DFT results

With PBEsol, we obtain for a neutral Ga vacancy in ordered In0.125Ga0.75Al0.125N (F-43m, #216) (32-atom simulation cell) a mean outward shift of the defect site's first shell of neighbours of 0.209 Å and a largest shift of a host atom of 0.298 Å.
With r²SCAN, we obtain for a neutral Rh vacancy in RhTi3Hf2 (R-3m, #166) (relative to the pure elements, supercell of 24 atoms) a formation energy of 3.9 eV.
With HSE06, we obtain for the (100) surface plane of Bi2Mn2Ba (I4/mmm, #139) (4.5 Å slab) (remark: not the ground state) a net magnetic moment of 2.0 μB/atom.
Calculations on a neutral Cr vacancy (4-fold site) in CrRbCl3 (P-1, #2) (30-atom simulation cell) with HISS (remark: not the ground state; doubtful) yield a calculated widest gap near the Fermi level of 3.039 eV.
With HSE03, we obtain for the (010) surface plane of Ru2LaB2 (Fddd, #70) (6.8 Å slab) a work function of 3.9 eV.
With r²SCAN, we obtain for Cl substituting for B in AlB2-type YB2 (substitution level 1/16) (remark: doubtful) a substitution energy of 0.8 eV.
Calculations on Zn3MgCd2O6 (Cm, #8) with r²SCAN yield a hole mass (harmonic mean over directions) of 0.582 m_e.
Calculations on the (001) surface plane of TlI3 (Pnma, #62) (9.6 Å slab) with WC (remark: doubtful: it includes the strain energy of another functional's geometry) yield a surface energy of 0.1 J/m2.
Calculations on a film, in (001) orientation, of TiScSi (≈7-Å-thick layer with the outermost Sc substituted by Zr, indices in the ordered crystal's lattice basis) with HSEsol (remark: doubtful) yield a density of states within about 0.2 eV of the Fermi level of 0.418 states/eV per atom.
With r²SCAN-L, we obtain for a neutral Rh vacancy (next to 7 Al and 1 Ti) in TiRh6Al5 (Cmmm) (36-atom cell) a density of states within about 0.4 eV of the Fermi level of 0.379 states/eV per atom.
With PET-MAD-S 1.6 (machine-learned potential), we obtain for PdScP (Pnma, #62) a formation energy of -1.3 eV/atom.
With HISS, we obtain for the (101) surface plane of Ru5TiSi4 (P4/mmm, #123) (11.5 Å slab) a density of states within about 0.2 eV of the Fermi level of 0.256 states/eV per atom.
Calculations on Li substituting for Ti in L12 TiPd3 (Pm-3m) (1 in 8) with HSE06 (remark: doubtful: it includes the strain energy of another functional's geometry) yield a substitution energy of 0.5 eV.
Calculations on ScSbS2 (C2/c, #15) with PBEsol yield a volume of 23 Å³/atom.
With PBEsol, we obtain for a neutral O vacancy in Ti6NO2 (P-31m, #162) (27-atom simulation cell) a density of states within about 0.4 eV of the Fermi level of 0.693 states/eV per atom.
Calculations on Sn2Mg3Sr3O (P1, #1) with r²SCAN yield a density of states within about 0.4 eV of the Fermi level of 0.234 states/eV per atom, a shear modulus (Hill average) of 21.62 GPa, a Young's modulus (Hill average) of 52.98 GPa, a highest zone-centre vibration of the computed cell of 449.4 cm⁻¹, an energy of mixing from Sr6Sn2O and Mg6Sn2O in the P-3m1 structure of -25.06 meV/atom and a Poisson's ratio (Hill average) of 0.225.